First-principles data

Task: estimate the transition-state theory with Eckart tunneling on PBE0-D3(BJ)//ωB97X-D3(BJ) result for the gas-phase reaction SiCl(CH₃)₃ + SiH₃N(CH₃)₂ → SiCl(CH₃)₂(N(CH₃)₂) + SiH₃CH₃ (remark: not checked against measurements).
Answer: log10 of the rate constant in cm³ molecule⁻¹ s⁻¹ (100 °C, high-pressure limit) -40.9, log10 of the rate constant in cm³ molecule⁻¹ s⁻¹ (200 °C, high-pressure limit) -35.8, log10 of the rate constant in cm³ molecule⁻¹ s⁻¹ (300 °C, high-pressure limit) -32.5 and log10 of the rate constant in cm³ molecule⁻¹ s⁻¹ (400 °C, high-pressure limit) -30.1

Q: What does r2SCAN+rVV10//rev-vdW-DF2 give for the reaction Ru(dmbd)(CO)3* + O* → Ru(CO)3* + CH3C(CH2)C(CH2)(CH3)O* on Ru(0001) precovered with 7.5 O per nm² (1.59 nm² cell, dmbd: 2,3-dimethylbutadiene) (remark: the same calculation in rev-vdW-DF2 missed its lab check on clean surfaces' barriers; an adsorbed state may be short-lived; the barrier may be too high, as the path starts above the reactants' lowest state; only an estimate, as no saddle converged)?
A: The activation barrier from the separately adsorbed reactants is 2.68 eV.

Q: What does DFT-LDA give for polar orthorhombic (Pca21) ZrO2 with La on 3.12% of the cation sites and Ta on 3.12% of the cation sites (stress-free, one quasi-random Zr30LaTaO64 cell)?
A: The mean static permittivity (at fixed strain) is 25.4, the static permittivity along the long axis a (at fixed strain) is 21.9, the static permittivity along b (at fixed strain) is 27.8 and the static permittivity along the polar axis c (at fixed strain) is 26.6.

Q: What does ωB97M-V//r2SCAN+rVV10 with a CCSD(T) cluster correction give for the etch step (*Si)SiH2F + HCl(g) → *SiH + SiH2ClF(g) (HCl breaking the last Si-Si back bond) on mono-H-terminated Si(111), one H per top-layer Si (1.15 nm² surface cell) (remark: r2SCAN+rVV10 missed its lab check on barriers)?
A: The activation barrier (from the adsorbed state) is 1.54 eV, the transition-state energy (relative to the separated reactants) is 1.32 eV and the reverse barrier (from the adsorbed products) is 2.32 eV.

Q: What does PBEsol ΔSCF on r2SCAN+rVV10 geometries give for an N atom (in C2H6N; bonded to 2 C, and to Si of the surface) of reacted Mo(NMe2)4 (split into C6H18MoN3 (on O) and C2H6N (on Si)) on dried amorphous SiO2, with strained, exposed Si and 1.4 free OH per nm² (coverage 0.69 per nm²) (remark: its lab check passed, but had no case like this; one small patch, and a learned potential made the glass; the surface is metastable, as it has a lower form; other products may be lower)?
A: The core-level N 1s binding energy (from the vacuum level of the adsorbate-free surface, calibrated to one measured line) is 404.26 eV.

Q: What does r2SCAN meta-GGA give for Li_{Ga} in wurtzite GaN [P6₃mc] (ground-state configuration in each charge state) (remark: not checked against measurements)?
A: The relaxation volume (charge -1, Fermi level at the valence band top) is 1.7 Å³, the relaxation volume (charge -1, Fermi level at the conduction band bottom) is -4.0 Å³, the slope of the formation energy with tensile biaxial strain in the (001) plane (charge -1, Fermi level at the valence band top) is -50 meV/% and the slope of the formation energy with tensile strain under uniaxial stress along [100] (charge -1, Fermi level at the valence band top) is -17 meV/%.

Task: estimate the LAK + Boltzmann transport result for pristine Si-terminated (001) surface of MnP-type PtSi (cleaved so that the top layer lies 0.66 Å above the next layer, (Pt), 1×1 cell) (remark: the same calculation in r2SCAN missed its lab check on pure metals).
Answer: diffuseness 1 - p of electron scattering (share of drift momentum lost, 0 if specular) 0.069, added resistivity times thickness per surface of a thick film (averaged over current directions) 1.70 μΩ cm nm, added resistivity times thickness per surface of a thick film (current along [010]) 3.18 μΩ cm nm, added resistivity times thickness per surface of a thick film (current along [100]) 0.25 μΩ cm nm, diffuseness 1 - p of electron scattering (share of drift momentum lost, 0 if specular) (before relaxation) 0.098 and added resistivity times thickness per surface of a thick film (if it were fully diffuse) 24.66 μΩ cm nm

Task: estimate the RPBE//rev-vdW-DF2 result for the elementary step TiNCl* → TiCl* + N* over the TiN(100) facet terminated by both nitrogen and titanium (remark: this method puts whole depositions too far uphill).
Answer: reaction energy (each species adsorbed separately) 3.10 eV

Q: What does PBE0-D3(BJ)//ωB97X-D3(BJ) give for the gas-phase dissociation V(NMe2)3 → V(NMe2)2 + NMe2 (remark: not checked against measurements)?
A: The bond dissociation energy at 0 K is 2.97 eV.

Task: estimate the PBE0-D3(BJ)//ωB97X-D3(BJ) result for gas-phase ReOCl fragmenting into ReCl and atomic oxygen (remark: not checked against measurements; a ground state's spin is unsure).
Answer: bond dissociation energy at 0 K 6.57 eV

Q: What does r2SCAN on HSE06 geometries give for Al on Si's site next to C on N's site in beta-Si3N4 [P63/m] (charge +1, spin 1/2, on the N site with 3 Si at a mean 1.73 Å, about C1 symmetry, nucleus: Si with 3 N at 1.71 to 1.73 Å and 1 C at 1.93 Å, 1.93 Å from the atom with the most spin, the higher in isotropic coupling's size of 2 such)?
A: The net spin on the atom (in its Voronoi cell) is -0.001 electrons.

Q: What does scalar-relativistic PBE0 give for a pair of neutral Na and Fe atoms in vacuum (zero of energy at infinitely separated atoms, lowest electronic state obtained) (remark: not checked against measurements)?
A: The interaction energy (1 Å apart) is 51.96 eV, the interaction energy (1.1 Å apart) is 32.98 eV, the interaction energy (1.2 Å apart) is 21.19 eV, the interaction energy (1.3 Å apart) is 14.12 eV, the interaction energy (1.4 Å apart) is 9.257 eV and the interaction energy (1.5 Å apart) is 6.139 eV.

Q: What does HSE06 hybrid DFT give for one Cl atom replacing one O atom in amorphous In-Ga-Zn oxide (In:Ga:Zn atomic ratio 5:1:6) (n-type limit (EF at the CBM), chemical potentials set by ½Cl₂ and ½O₂, original first shell of the O site: Ga at 1.82 Å, In at 2.13 and 2.19 Å) (remark: a learned potential made the glass; not checked against measurements; one site in one model; in a larger cell the conduction band may take its electrons)?
A: The formation energy (charge -1) is 4.42 eV.

Task: estimate the DFT (PBEsol) result for a supported Pt_6 cluster on bare MgO(100) (unreacted with the surface) (remark: the same calculation in r2SCAN+rVV10 missed its lab check; the program warned about an electronic state; the flat form isn't level).
Answer: energy of the heaped or upright form less the flat-lying form -2.09 eV

Task: estimate the r2SCAN+rVV10 result for wurtzite Ga0.75Sc0.25N with B on 8.33% of the cation sites (stress-free, one quasi-random Ga32Sc12B4N48 cell) (remark: not checked against measurements).
Answer: lattice constant a 3.247 Å and lattice constant c 5.127 Å

Task: estimate the TASK result for B_Si + H near the SiO₂/Si(001) interface (3.7 Å on the silicon side of interface no. 1) (remark: one site in one model; shallow levels aren't counted).
Answer: stable charge across the gap of Si 0.00 e

Q: What does LAK on r2SCAN geometries give for ZnO:H (P63mc, [H] = 1.2×10²¹ cm⁻³, 2.78% of O sites) (neutral dopant in a 3m configuration, repeated periodically, cell clamped at the dopant-free r2SCAN lattice, SO coupling ignored) (remark: not checked against measurements; another form is close in energy, and other methods may prefer it)?
A: The Fermi level above the conduction band edge (undoped host with as many electrons in rigid bands) is 1.181 eV and the density of states at the Fermi level (undoped host with as many electrons in rigid bands) is 2e+21 per eV per cm³.

Q: What does HSE06 on r2SCAN+rVV10 geometries give for wurtzite GaN with Ca on 25% of the cation sites and Ti on 25% of the cation sites (stress-free, one quasi-random Ga24Ca12Ti12N48 cell) (remark: this method missed its lab check)?
A: The calculated band gap (counting any defect levels) is 2.66 eV.

Task: estimate the rev-vdW-DF2 result for SiH3 adsorbed on Ni(111).
Answer: shortest bond from adsorbate Si to surface Ni 2.19 Å, shortest bond from adsorbate H to surface Ni 1.57 Å and longest Si-H bond length within the adsorbate 1.74 Å

Q: What does ωB97M-V//ωB97X-D3(BJ) give for the gas-phase dissociation Rh(acac)(C2H4) → Rh(C2H4) + acac (acac: acetylacetonato) (remark: not checked against measurements)?
A: The bond dissociation energy at 0 K is 3.37 eV.

Task: estimate the r2SCAN meta-GGA result for Moᵢ in monoclinic HfO₂ (net magnetization 1 μB (q = +1), 0 μB (q = 0)) (remark: the spin is unsure; this method missed its lab check).
Answer: transition level above valence band (+1/0) 3.59 eV and transition level below conduction band (+1/0) 1.00 eV

Task: estimate the ωB97M-V/SMD//B3LYP-D4 result for the third transition state for Al–Sb bond cleavage in Al(OH)₂(H₂O)-SbH₂ (AlSb cluster model) by HF in water (3 further explicit waters, etchant at 1 mol/L, a path on which the metal first binds the new group; at this point: H transfer).
Answer: intrinsic atomic orbital charge on the central Al 1.63 e and intrinsic atomic orbital charge on the leaving Sb -0.22 e

Task: estimate the harmonic transition-state theory on rev-vdW-DF2 result for the reaction MoO₂Br₂* + B* → MoO₂Br* + BBr* on the Mo(111) surface (remark: this method missed its lab check on barriers; only an estimate, as no saddle converged; a reactant or product has no intact minimum).
Answer: log10 of the forward rate constant in s⁻¹ (200 °C, per site at unit coverages) 2.8, log10 of the forward rate constant in s⁻¹ (300 °C, per site at unit coverages) 4.4 and log10 of the forward rate constant in s⁻¹ (400 °C, per site at unit coverages) 5.6

Q: What does r2SCAN meta-GGA give for the Frank partial bounding an extrinsic stacking fault in GaSb [F4̄3m] (b = 1/3⟨111⟩, ξ = ⟨110⟩, SF plane (111), best core geometry from the search, dipole configuration under periodic boundary conditions, core spacing 22 Å) (remark: not checked against measurements)?
A: The lowest change in an atom's Voronoi volume from the bulk (at the Ga core) is -11.4 % and the highest change in an atom's Voronoi volume from the bulk (at the Ga core) is 8.7 %.